A neutral Sc monovacancy in scandium aluminum nitride Sc2AlN3 (Immm, No. 71) (30-site supercell) was studied in DFT-PBE (remark: doubtful), where its net spin moment of the cell equals 0.192 μB and its largest spin moment on one atom equals 0.024 μB.
Ga at the Ge position (site 2 of 3) in Ge3Si3N8 (Cc, No. 9) (substituted fraction x = 1/6) was studied in DFT-PBE (remark: doubtful: the moment doesn't fit the electron count, so bands are partly filled on this k-mesh), where its net spin moment of the cell equals 0.500 μB and its largest spin moment on one atom equals 0.110 μB.
N at the O position (site 1 of 4) in magnesium zinc oxide Mg5ZnO6 (P2/m, No. 10) (substituted fraction x = 1/12) was studied in PBE+D3(BJ) (remark: doubtful), where its net spin moment of the cell equals 1 μB.
A neutral Hf monovacancy (site 1 of 3) in hafnium zirconium oxide Hf3ZrO8 (P1, No. 1) (24-site supercell) was studied in revPBE, where its net spin moment of the cell equals 4 μB and its largest spin moment on one atom equals 0.814 μB.
Within vdW-DF, In at the Mg position in magnesium zinc oxide Mg3ZnO4 (Pm-3m, No. 221) (substituted fraction x = 1/12) (remark: doubtful) is found to have a net spin moment of the cell of 0.269 μB and a largest spin moment on one atom of 0.057 μB.
Within DFT-PBEsol, Ti at the In position in indium gallium aluminum oxide InGaAl2O6 (R3, No. 146) (substituted fraction x = 1/4) is found to have a net spin moment of the cell of 0.926 μB and a largest spin moment on one atom of 0.727 μB.
Hf substituting for Y (site 1 of 2) in Y2TaNbO8 (C2) (1 in 4) was studied in DFT-r2SCAN, where its net spin moment of the cell equals 1 μB and its largest spin moment on one atom equals 0.795 μB.
N at the S position (site 3 of 4) in WMoS2Se2 (Pm, No. 6) (doped with 12.5% nitrogen) was studied in DFT-HSE06 (remark: doubtful), where its net spin moment of the cell equals 0.009 μB and its largest spin moment on one atom equals 0.004 μB.
Ge substituting for P (next to 1 Ga and 3 In) in InGaP2 (R3m) (6.25% Ge) was studied in DFT-PBEsol (remark: doubtful: the moment doesn't fit the electron count, so bands are partly filled on this k-mesh), where its net spin moment of the cell equals 0.556 μB and its largest spin moment on one atom equals 0.075 μB.
Si at the Sb position in CdSbS2Br (C2/m, No. 12) (doped with 16.7% silicon) was studied in PBE+D3(BJ), where its net spin moment of the cell equals 1 μB and its largest spin moment on one atom equals 0.520 μB.
Al substituting for Ge in Ge3N4 (I-43d) (1 in 12) was studied in PW91, where its net spin moment of the cell equals 1 μB and its largest spin moment on one atom equals 0.060 μB.
Within DFT-r2SCAN, a neutral interstitial H atom in Mg2SSe (R3m, No. 160) (32-site supercell) is found to have a net spin moment of the cell of 1 μB.